AlH3 on the mixed aluminum/nickel-terminated NiAl (110) surface by rev-vdW-DF2 → minimum bond length from adsorbed-species aluminum to surface nickel 2.42 Å, shortest bond from adsorbate Al to surface Al 2.64 Å, minimum bond length from adsorbed-species hydrogen to surface nickel 1.56 Å, minimum bond length from adsorbed-species hydrogen to surface aluminum 1.77 Å, maximum Al–H bond distance in the adsorbate 1.85 Å
W vacancy in amorphous W2N, mean value over the sites sampled by r2SCAN (remark: not checked against measurements; a learned potential made the glass; sites were chosen for an easy hop of the host's atom) → vacancy migration barrier via a neighboring W atom 1.69 eV